Compound  Space group  Theory  Result
Sc<sub>4</sub>IrGa<sub>12</sub>  Im-3m, cubic  r2SCAN meta-GGA  plasma energy 3.84 eV; r.m.s. Fermi speed 6.32 ×10⁵ m/s; ρ<sub>0λ</sub> product 22.3 ×10⁻¹⁶ Ω m²
Ta3VCr8  P3m1  r2SCAN meta-GGA  plasma energy 3.01 eV; r.m.s. Fermi speed 2.38 ×10⁵ m/s; ρ<sub>0λ</sub> product 13.7 ×10⁻¹⁶ Ω m²; minimum plasma energy ħω_p 2.96 eV; maximum plasma frequency 3.11 eV; resistivity–mean free path product along the best axis 11.6 ×10⁻¹⁶ Ω m²
TiNb<sub>2</sub>Al<sub>2</sub>  P4/mbm, tetragonal  r2SCAN meta-GGA  plasma energy 3.71 eV; r.m.s. Fermi speed 3.61 ×10⁵ m/s; ρ<sub>0λ</sub> product 13.5 ×10⁻¹⁶ Ω m²; minimum plasma energy ħω_p 2.45 eV; maximum plasma frequency 5.41 eV; resistivity–mean free path product along the best axis 6.49 ×10⁻¹⁶ Ω m²
Sc<sub>3</sub>Fe<sub>2</sub>RhGe<sub>3</sub>  Amm2, orthorhombic  r2SCAN meta-GGA  plasma energy 2.41 eV; r.m.s. Fermi speed 3.02 ×10⁵ m/s; ρ<sub>0λ</sub> product 26.6 ×10⁻¹⁶ Ω m²; minimum plasma energy ħω_p 0.64 eV; maximum plasma frequency 3.88 eV; resistivity–mean free path product along the best axis 10.6 ×10⁻¹⁶ Ω m²